First-principles data

formula & case & functional & remark & result \\
\hline
amorphous In-Ga-Zn oxide (In:Ga:Zn = 3:1:2) & In atom (bonded to 6 O at 2.03 to 2.52 Å), defect-free, quenched sample 3 & r2SCAN with semicore states & such values missed their lab check, which had only other elements; a learned potential made the glass & ¹¹⁵In nuclear quadrupole coupling constant (C_Q) -225 MHz \\
InGaZnO4 (amorphous, low density, 5.24 g/cm³) & In atom (bonded to 4 O and 1 H; to 4 O without the defect; 1.92 Å from the defect) at interstitial H (charge -1; as H on metal; nearest metals In at 1.8 Å, In at 1.9 Å, Zn at 2.6 Å, Ga at 2.8 Å and In at 3.4 Å) & HSE06 on r2SCAN geometries & such values missed their lab check, which had only other elements; a learned potential made the glass; usually not the lowest form at this charge; includes a lasting rearrangement of the glass & ¹¹⁵In nuclear quadrupole coupling constant (C_Q) 214 MHz \\
amorphous ternary oxide containing indium and zinc in a mole ratio of 1 to 5 & In atom (bonded to 5 O; 3.71 Å from the defect) at an O vacancy holding two H (charge 0; as two H on metals; the missing O was bonded to 3 In; nearest metals In at 2.0 Å, In at 2.3 Å, In at 2.8 Å, Zn at 3.5 Å and Zn at 3.6 Å) & HSE06 on r2SCAN geometries & such values missed their lab check, which had only other elements; a learned potential made the glass & ¹¹⁵In nuclear quadrupole coupling constant (C_Q) -209 MHz \\
amorphous ternary oxide containing indium and gallium in a mole ratio of 1 to 1 & In atom (bonded to 5 O at 2.04 to 2.23 Å), defect-free, quenched sample 1 & r2SCAN with semicore states & such values missed their lab check, which had only other elements; a learned potential made the glass & ¹¹⁵In nuclear quadrupole coupling constant (C_Q) 195 MHz \\
amorphous ternary oxide containing indium and gallium in a mole ratio of 3 to 1 & In atom (neighbours O at 2.00, 2.01, 2.13, 2.14 and 2.55 Å; nearest metal Ga at 3.24 Å; 3.0 Å from the defect) at an O vacancy (charge +2; the missing O was bonded to 4 In; nearest metals In at 2.3 Å, In at 2.3 Å, In at 2.5 Å, In at 3.0 Å and In at 3.2 Å) & DFT (r2SCAN) & such values missed their lab check, which had only other elements; a learned potential made the glass; includes a lasting rearrangement of the glass & ¹¹⁵In nuclear quadrupole coupling constant (C_Q) -412 MHz; quadrupolar asymmetry parameter ηQ 0.37 \\
amorphous phase of In-Ga-Zn-O with 5:1:6 cation stoichiometry & In atom (bonded to 5 O; 3.73 Å from the defect) at interstitial H (charge -1; as H on metal; nearest metals Zn at 1.7 Å, Zn at 1.7 Å, Ga at 2.8 Å, Zn at 3.0 Å and In at 3.1 Å) & LAK on r2SCAN geometries & such values missed their lab check, which had only other elements; a learned potential made the glass; usually not the lowest form at this charge & ¹¹⁵In nuclear quadrupole coupling constant (C_Q) -265 MHz \\
amorphous In2O3 (a-In2O3) & In atom (bonded to 5 O at 2.04 to 2.21 Å), defect-free, quenched sample 2 & HSE06 on r2SCAN geometries & such values missed their lab check, which had only other elements; a learned potential made the glass & ¹¹⁵In nuclear quadrupole coupling constant (C_Q) -81 MHz \\
amorphous ternary oxide containing indium and zinc in a mole ratio of 1 to 2 & In atom (with a share of the trapped electrons; neighbours O at 2.07, 2.11, 2.26 and 2.33 Å; nearest metal In at 3.05 Å; 2.78 Å from the defect) at interstitial H (charge -1; as a hydroxyl; nearest metals Zn at 2.4 Å, Zn at 2.5 Å, In at 2.6 Å, In at 2.6 Å and In at 2.8 Å) & HSE06 on r2SCAN geometries & such values missed their lab check, which had only other elements; a learned potential made the glass; it may ionize in a larger cell; metals trap two of the electrons, and in HSE06 such forms are almost never as stable as charge +1; includes a lasting rearrangement of the glass; the sign means little, as η is near 1 & ¹¹⁵In nuclear quadrupole coupling constant (C_Q) 233 MHz; quadrupolar asymmetry parameter ηQ 0.97 \\